Formula  Space group  Theory  Result  experiment
rhombohedral Li2CaMnI6  R3  r2SCAN+U+rVV10 shifted to the HSE06 gap  static refractive index n(0) 2.04; high-frequency dielectric constant ε∞ 4.15; optical constant n at 589 nm 2.11; Δn (long-wavelength limit) 0.005; 589 nm birefringence 0.008; Abbe number (νd) 22  -
rhombohedral CsTlB2Cl8  R-3  r2SCAN shifted to the HSE06 gap with spin–orbit coupling  static refractive index n(0) 1.74; high-frequency dielectric constant ε∞ 3.01; optical constant n at 589 nm 1.76; Δn (long-wavelength limit) 0.008; 589 nm birefringence 0.009; Abbe number (νd) 39  -
rhombohedral Pb3MgBr8  R-3m  r2SCAN shifted to the HSE06 gap with spin–orbit coupling  static refractive index n(0) 2.16; high-frequency dielectric constant ε∞ 4.66; optical constant n at 589 nm 2.28; Δn (long-wavelength limit) 0.107; 589 nm birefringence 0.130; Abbe number (νd) 12  -
tetragonal Tl2VCl5F  I4mm  r2SCAN+U+rVV10 shifted to the HSE06 gap  static refractive index n(0) 2.10; high-frequency dielectric constant ε∞ 4.40; optical constant n at 589 nm 2.24; Δn (long-wavelength limit) 0.053; 589 nm birefringence 0.100; photon energy at which the direct absorption coefficient reaches 1 μm⁻¹ 2.39 eV  -
tetragonal TbHoO2Br2  P4mm  r2SCAN+rVV10 shifted to the HSE06 gap  static refractive index n(0) 1.99; high-frequency dielectric constant ε∞ 3.97; optical constant n at 589 nm 2.03; Δn (long-wavelength limit) 0.094; 589 nm birefringence 0.101; Abbe number (νd) 38  -
AgZrO(AsO4)  C2/c  r2SCAN shifted to the HSE06 gap  static refractive index n(0) 1.90; high-frequency dielectric constant ε∞ 3.60; optical constant n at 589 nm 1.93; Δn (long-wavelength limit) 0.121; 589 nm birefringence 0.134; Abbe number (νd) 35  -
tetragonal SiC  P42/mnm  r2SCAN shifted to the HSE06 gap  static refractive index n(0) 2.47; high-frequency dielectric constant ε∞ 6.10; optical constant n at 589 nm 2.54; Δn (long-wavelength limit) 0.053; 589 nm birefringence 0.062; Abbe number (νd) 30  SiC (phase not stated): refractive index 2.67 (at 589 nm), electronic permittivity 6.52 (300 K); SiC (α (4H or 6H)): size of the birefringence 0.043 (single crystal, at 589 nm)
monoclinic InSn(BF4)F2  C2  r2SCAN+rVV10 shifted to the HSE06 gap  static refractive index n(0) 1.63; high-frequency dielectric constant ε∞ 2.65; optical constant n at 589 nm 1.67; Δn (long-wavelength limit) 0.048; 589 nm birefringence 0.074; Abbe number (νd) 18  -
orthorhombic RhO(OH)  Pmn21  r2SCAN shifted to the HSE06 gap  static refractive index n(0) 2.65; high-frequency dielectric constant ε∞ 7.01; optical constant n at 589 nm 2.84; Δn (long-wavelength limit) 0.134; 589 nm birefringence 0.191; Abbe number (νd) 10  -
monoclinic Li3AtBr2  Cc  r2SCAN+rVV10 shifted to the HSE06 gap  static refractive index n(0) 1.78; high-frequency dielectric constant ε∞ 3.18; optical constant n at 589 nm 1.82; Δn (long-wavelength limit) 0.004; 589 nm birefringence 0.005; Abbe number (νd) 29  -
orthorhombic ordered Rb0.25K0.75Br  Cmmm  r2SCAN+rVV10 shifted to the HSE06 gap  static refractive index n(0) 1.61; high-frequency dielectric constant ε∞ 2.59; optical constant n at 589 nm 1.63; Δn (long-wavelength limit) 0.000; 589 nm birefringence 0.000; Abbe number (νd) 39  -
orthorhombic Ba3In2MoO9  Immm  r2SCAN shifted to the HSE06 gap  static refractive index n(0) 2.15; high-frequency dielectric constant ε∞ 4.63; optical constant n at 589 nm 2.23; Δn (long-wavelength limit) 0.012; 589 nm birefringence 0.015; Abbe number (νd) 18  -
triclinic C16H10BrNO4  P-1  r2SCAN+rVV10 shifted to the HSE06 gap  static refractive index n(0) 1.97; high-frequency dielectric constant ε∞ 3.90; optical constant n at 589 nm 2.15; Δn (long-wavelength limit) 0.827; 589 nm birefringence 1.129; photon energy at which the direct absorption coefficient reaches 1 μm⁻¹ 2.74 eV  -
lithiophilite (LiMnPO4)  -  r2SCAN+U shifted to the HSE06 gap  static refractive index n(0) 1.67; high-frequency dielectric constant ε∞ 2.79; optical constant n at 589 nm 1.68; Δn (long-wavelength limit) 0.007; 589 nm birefringence 0.006; Abbe number (νd) 67  refractive index 1.669 (lithiophilite, at 589 nm, least principal value), size of the birefringence 0.01 (lithiophilite, single crystal, at 589 nm)
W2O3(PO4)2  Pnnm  r2SCAN shifted to the HSE06 gap  static refractive index n(0) 1.96; high-frequency dielectric constant ε∞ 3.83; optical constant n at 589 nm 2.02; Δn (long-wavelength limit) 0.106; 589 nm birefringence 0.108; Abbe number (νd) 22  -
orthorhombic ordered GeSe0.5S0.5  Pmc21  r2SCAN+rVV10 shifted to the HSE06 gap  static refractive index n(0) 3.39; high-frequency dielectric constant ε∞ 11.5; optical constant n at 589 nm 4.26; Δn (long-wavelength limit) 0.058; 589 nm birefringence 0.351; photon energy at which the direct absorption coefficient reaches 1 μm⁻¹ 2.01 eV  -
rhombohedral BiScF6  R-3  r2SCAN shifted to the HSE06 gap  static refractive index n(0) 1.55; high-frequency dielectric constant ε∞ 2.40; optical constant n at 589 nm 1.57; Δn (long-wavelength limit) 0.005; 589 nm birefringence 0.006; Abbe number (νd) 46  -
orthorhombic AcMg2NbN4  Pmn21  r2SCAN shifted to the HSE06 gap  static refractive index n(0) 2.37; high-frequency dielectric constant ε∞ 5.62; optical constant n at 589 nm 2.47; Δn (long-wavelength limit) 0.057; 589 nm birefringence 0.063; Abbe number (νd) 18  -
tetragonal C12H20S6  I41/a  r2SCAN+rVV10 shifted to the HSE06 gap  static refractive index n(0) 1.82; high-frequency dielectric constant ε∞ 3.31; optical constant n at 589 nm 1.85; Δn (long-wavelength limit) 0.005; 589 nm birefringence 0.003; Abbe number (νd) 35  -
YIn(BO3)2  R-3  r2SCAN shifted to the HSE06 gap  static refractive index n(0) 1.77; high-frequency dielectric constant ε∞ 3.12; optical constant n at 589 nm 1.79; Δn (long-wavelength limit) 0.063; 589 nm birefringence 0.067; Abbe number (νd) 59  -
triclinic Ca5Mo2N7  P-1  r2SCAN shifted to the HSE06 gap  static refractive index n(0) 2.41; high-frequency dielectric constant ε∞ 5.83; optical constant n at 589 nm 2.59; Δn (long-wavelength limit) 0.193; 589 nm birefringence 0.277; photon energy at which the direct absorption coefficient reaches 1 μm⁻¹ 2.32 eV  -
Hg3UTe2Cl6  P21/c  r2SCAN+rVV10 shifted to the HSE06 gap  static refractive index n(0) 2.08; high-frequency dielectric constant ε∞ 4.32; optical constant n at 589 nm 2.14; Δn (long-wavelength limit) 0.086; 589 nm birefringence 0.099; Abbe number (νd) 23  -
Fe3Pu(BO3)4  C2  r2SCAN+U shifted to the HSE06 gap  static refractive index n(0) 1.96; high-frequency dielectric constant ε∞ 3.85; optical constant n at 589 nm 2.08; Δn (long-wavelength limit) 0.103; 589 nm birefringence 0.178; photon energy at which the direct absorption coefficient reaches 1 μm⁻¹ 2.24 eV  -
orthorhombic ordered Ge0.75Si0.25Te  Pmn21  r2SCAN+rVV10 shifted to the HSE06 gap  static refractive index n(0) 7.29; high-frequency dielectric constant ε∞ 53.2; optical constant n at 589 nm 3.66; Δn (long-wavelength limit) 2.611; 589 nm birefringence 3.984; photon energy at which the direct absorption coefficient reaches 1 μm⁻¹ 0.55 eV  -